Calculated properties

Compound & Space group & System & Functional & Refractive index at 589 nm, if that lies below the direct gap & Birefringence at 589 nm, if that lies below the direct gap \\
\hline
InVO4 & Cmcm & gap: HSE06, wavelength: 589, thickness: 500 & r2SCAN+rVV10 with independent particles and HSE06's gap, at 589 nm & 2.06 & 0.093 \\
Al1 Cd1 Ga1 S4 & I-4, #82 & gap: G0W0, wavelength: 589, thickness: 500 & r2SCAN with independent particles and G0W0's gap, at 589 nm & 2.24 & 0.010 \\
Cs2 O7 Se2 & P1, #1 & gap: HSE06, wavelength: 589, thickness: 500 & r2SCAN with independent particles and HSE06's gap, at 589 nm & 1.63 & 0.016 \\
Al1 Mg2 Nb1 O6 & R3, #146 & gap: HSE06, wavelength: 589, thickness: 500 & r2SCAN with independent particles and HSE06's gap, at 589 nm & 1.96 & 0.091 \\